Calculated properties

Compound & Case & Theory & d(Ge–Si) for the 4 closest Si atoms [Å] & Ge–Si bond-stretching stiffness for each of the 4 Si atoms closest to Ge [eV/Å²] \\
\hline
zincblende Ge0.5Si0.5 & ordered structure model & DFT-PBEsol & 2.41 & 7.2 \\